At the r²SCAN+rVV10 level, a slab model of the monoclinic Hf₀.₅Zr₀.₅O₂ (110) surface (P21/c, free-standing, 8 cation layers) (alternating planes of hafnium and zirconium, uptake of 3 H₂O per 38 Å² cell on each face) (remark: not checked against measurements; sensitive to the arrangement of H) shows a magnitude of the difference between its faces' vacuum levels of 0.11 eV and a change in ionisation energy from the bare film (from the bulk band edge, mean of both faces) of 0.04 eV.
According to ωB97M-V//ωB97X-D3(BJ), gaseous VCl3I⁺ (cation of: trichloroiodovanadium) has a ground-state spin multiplicity of 1.
At the PW6B95-D3(BJ)//ωB97X-D3(BJ) level, the metathesis reaction GeCl₄ + Zn(C₂H₅)₂ → GeCl₃CH₂CH₃ + Zn(C₂H₅)Cl in the gas phase (remark: not checked against measurements) shows an activation enthalpy at 298 K (from separated reactants, singlet path) of 53.2 kJ/mol.
According to r²SCAN+rVV10, a loss peak (mostly the bend of OH bonded to Mo and Si) in the infrared difference spectrum (after less before, reacting groups only, field normal to the surface, 20 cm-1 line width) of the step O-H* + O-MoCl4* → (O)2MoCl3* + HCl (earlier: MoCl5 binds at O-H and loses Cl as HCl) on a-SiO₂ surface at a coverage of 4.1 OH/nm² (cell covering 1.5 square nanometres) (remark: such values missed their lab check in r2SCAN+rVV10; one small patch, and a learned potential made the glass; the product may have lower forms) has a harmonic wavenumber of 1229 cm-1.
At the scalar-relativistic ωB97M-V level, the oxygen–sodium neutral-atom pair in isolation (zero of energy at infinitely separated atoms, lowest electronic state obtained) (remark: not checked against measurements) shows an interaction energy (0.7 Å apart) of 76.10 eV, an interaction energy (0.8 Å apart) of 46.94 eV, an interaction energy (0.9 Å apart) of 30.72 eV, an interaction energy (1 Å apart) of 21.00 eV, an interaction energy (1.1 Å apart) of 14.18 eV and an interaction energy (1.2 Å apart) of 8.360 eV.
At the hybrid DFT (HSE06) level, B on Ta's site in Ta3N5 in Cmcm (on the 8f site with 6 N neighbours at a mean 2.09 Å) (remark: this charge state isn't settled) shows a distance from the B atom to its nearest neighbour, N (charge +4) of 1.45 Å, a displacement of the B atom from the lattice site (charge +4) of 1.07 Å, a distance from the B atom to its nearest neighbour, N (charge -2) of 1.47 Å and a displacement of the B atom from the lattice site (charge -2) of 1.04 Å.
At the DFT (r2SCAN) level, an O atom (bonded to 3 In; 1.79 Å from the defect) at interstitial H (charge +1; as a hydroxyl; nearest metals In at 2.5 Å, In at 2.7 Å, In at 2.7 Å, In at 2.9 Å and Ga at 2.9 Å) in amorphous In-Ga-Zn-O (In:Ga:Zn = 3:2:1) (remark: not checked against measurements; a learned potential made the glass; without the cell's charged background, about 0.2 eV higher per unit of positive charge; with the core hole its sign may differ) shows an initial-state O 1s binding-energy shift (relative to its element's mean in the defect-free film) of 0.03 eV and an initial-state O 1s binding-energy shift (relative to the same atom without the defect) of 0.18 eV.
At the optB88-vdW//rev-vdW-DF2 level, PCH₃ on Cu(111) (remark: the same calculation in rev-vdW-DF2 missed its lab check) shows a formation energy (against CH4(g), PH3(g) and H2(g)) of -0.25 eV.
At the RPBE on r²SCAN geometries level, W migration by the vacancy mechanism in TiC in Fm-3m (on Ti's site, paired with a vacancy of Ti) (remark: not checked against measurements; a lower, disordered structure isn't counted) shows a solute-vacancy binding energy (positive if they attract) of -0.14 eV.
According to harmonic transition-state theory on rev-vdW-DF2, cyclo[C(CH)CH(O)CHCCCH]* → CHCCHCCCHCHO* on Ru(10-11) (remark: this method missed its lab check on barriers) has a log10 of the forward rate constant in s⁻¹ (200 °C) of 3.8, a log10 of the forward rate constant in s⁻¹ (300 °C) of 5.5, a log10 of the forward rate constant in s⁻¹ (400 °C) of 6.8 and a log10 of the backward rate constant in s⁻¹ (300 °C) of -1.6.
According to r²SCAN+rVV10, a slab model of the monoclinic ZrO₂ (001) surface (P21/c, free-standing, 6 cation layers) (NH-for-O exchange at a coverage of 2 per 27 Å² on each surface) (remark: not checked against measurements; sensitive to the arrangement of H) has a magnitude of the difference between its faces' vacuum levels of 0.00 eV and a change in ionisation energy from the bare film (from the bulk band edge, mean of both faces) of -1.72 eV.
According to RPBE//rev-vdW-DF2, the reaction Mo(PhMe)2(g) + 6 CH3CH(CH3)OH(g) → Mo(s) + 6 CH3C(CH3)O(g) + 14/3 CH3CHCH2(g) (remark: this method missed its lab check, putting depositions too far uphill) has an electronic reaction energy of 0.50 eV, a reaction free energy with each gas at 1 bar (200 °C) of -3.97 eV, a reaction free energy with each gas at 1 bar (300 °C) of -4.80 eV and a reaction free energy with each gas at 1 bar (400 °C) of -5.62 eV.
At the LAK level, LiPt7 in Fm-3m (remark: not checked against measurements) shows a ballistic conductance per area (across the (001) plane) of 1.37 ×10¹⁵ S/m², a ballistic conductance per area (across the (110) plane) of 1.37 ×10¹⁵ S/m², a ballistic conductance per area (across the (111) plane) of 1.29 ×10¹⁵ S/m² and a ballistic conductance per area (mean over all planes) of 1.37 ×10¹⁵ S/m².
At the LAK on r²SCAN geometries level, Sn-doped Si₃Ge (P-4m2, 2.08% of Si sites substituted, 7.5×10²⁰ cm⁻³) (ordered alloy, periodic array of neutral dopants, site beside 2 Si and 2 Ge, at the undoped r2SCAN lattice, site symmetry mm2, no spin-orbit coupling) (remark: not checked against measurements; another form is close in energy, and other methods may prefer it) shows a shift of the valence band edge on doping (aligned at the host's cores) of 0.034 eV, a spectral weight kept by the valence band edge of 98 %, a share of the valence band edge on Sn of 3.7 %, a shift of the conduction band edge on doping (aligned at the host's cores) of 0.001 eV, a spectral weight kept by the conduction band edge of 98 % and a share of the conduction band edge on Sn of 1.8 %.
According to hybrid DFT (HSE06), carbon at an interstitial site (Cᵢ) in β-trisilicon tetranitride in No. 176 (charge +3, spin 1/2, about Cs symmetry, nucleus: Si with 4 N at 1.67 to 1.89 Å and 1 C at 2.18 Å, 2.18 Å from the atom with the most spin, mean of 2 alike) has a net spin on the atom (in its Voronoi cell) of 0.007 electrons, a net s spin on the atom (in its PAW sphere) of 0.001 electrons, a net p spin on the atom (in its PAW sphere) of -0.001 electrons and a net d spin on the atom (in its PAW sphere) of 0.004 electrons.
According to LAK on r²SCAN geometries, an O atom (of a hydroxyl; neighbours In at 2.24 Å (which has 6 O), In at 2.26 Å (6 O), In at 2.28 Å (3 O); H at 1.005 Å; 1.0 Å from the defect) at interstitial H (charge -1; as a hydroxyl; nearest metals In at 2.6 Å, Zn at 2.7 Å, In at 2.8 Å, Zn at 2.8 Å and Zn at 2.9 Å) in amorphous oxide of In and Zn in the atomic ratio 1:2 (remark: such values missed their lab check; a learned potential made the glass; metals trap two of the electrons, and in HSE06 such forms are almost never as stable as charge +1; includes a lasting rearrangement of the glass) has a quadrupole coupling C_Q of ¹⁷O of -4.35 MHz and a field-gradient asymmetry η of 0.26.
According to HSE06 (partly with r²SCAN force constants) + T-matrix and Boltzmann transport, gold replacing tin (Au(Sn)) in rutile tin(IV) oxide in No. 136 (1×10²⁰ cm⁻³ of defects in the +1 charge state, neglecting phonon-carrier scattering) (remark: the same calculation in r2SCAN missed its lab check on dopants that give free carriers; the defect's scattering is probably a little low) has a mean phonon-defect scattering rate from the force-constant change alone (1.5 THz) of 0.42 ns⁻¹, a mean phonon-defect scattering rate from the force-constant change alone (2 THz) of 1.5 ns⁻¹, a mean phonon-defect scattering rate from the force-constant change alone (3 THz) of 14 ns⁻¹, a mean phonon-defect scattering rate from the force-constant change alone (4 THz) of 42 ns⁻¹, a mean phonon-defect scattering rate from the force-constant change alone (6 THz) of 47 ns⁻¹ and a mean phonon-defect scattering rate from the force-constant change alone (8 THz) of 71 ns⁻¹.
According to DFT (r2SCAN), interstitial hydrogen in amorphous indium gallium zinc oxide (In:Ga:Zn = 5:1:6) (Δμ = 0 relative to ½H₂, E_F = CBM, sample 5 with 162 atoms) (remark: a learned potential made the glass; the activation energy is too high, to judge by measurements) has a lowest formation energy plus long-range migration barrier (charge +1) of -0.14 eV.
At the RPBE//r²SCAN+rVV10 level, initially bare Pt(111), after adsorbing 30.0 H per nm² (0.80 nm² cell) (remark: a rebuilt layer, which a real surface needn't reach; r2SCAN+rVV10 missed its lab check on level shifts; r2SCAN+rVV10's magnetism here may be an artefact) shows a work function of 4.88 eV and a change in work function from the unmodified surface of -0.62 eV.
According to r²SCAN with HSE06 band edges + a polaron self-interaction correction, hafnium replacing boron (Hf(B)) in Al₇BN₈ in No. 8 (ordered phase of the alloy, optimal growth conditions for incorporation, chemical potentials of -1.79 eV (Hf) and -0.71 eV (B) relative to their elemental references) (remark: the host itself is unstable; the chemical potentials are unsure; not converged with the cell's size; not checked against measurements) has a formation energy with Fermi level at valence band top (charge 0) of 0.02 eV.
According to ωB97M-V//ωB97X-D3(BJ), gaseous TiFCl2 (name: dichlorofluorotitanium) has a change in the cation's energy on relaxing from the neutral's geometry of -0.32 eV and a change in the anion's energy on relaxing from the neutral's geometry of -0.40 eV.
According to PBEsol on r²SCAN+rVV10 geometries, a slab of hexagonal wurtzite Al₀.₆₇Sc₀.₃₃N(0001) in contact on both sides with the W-terminated surface of short-circuited WN(0001) electrodes (t = 8 cation layers, ordered zigzag chains of minority cations, WN (NiAs type) strained to film, monodomain, abrupt interfaces) (remark: not checked against measurements) has an out-of-plane electric field in the film (negative if it opposes the polarization) of 4.8 MV/cm.
According to scalar-relativistic LDA, the helium–aluminum neutral-atom pair in isolation (zero of energy at infinitely separated atoms, lowest electronic state obtained) (remark: not checked against measurements) has an interaction energy (1.2 Å apart) of 4.184 eV, an interaction energy (1.3 Å apart) of 2.838 eV, an interaction energy (1.4 Å apart) of 1.973 eV, an interaction energy (1.5 Å apart) of 1.399 eV, an interaction energy (1.6 Å apart) of 1.005 eV and an interaction energy (1.8 Å apart) of 0.520 eV.
At the ωB97M-V//ωB97X-D3(BJ) level, the gas-phase dissociative electron attachment e⁻ + SiF(OMe) → Si(OMe)⁻ + F (remark: not checked against measurements) shows a thermochemical threshold energy at 0 K of 6.22 eV.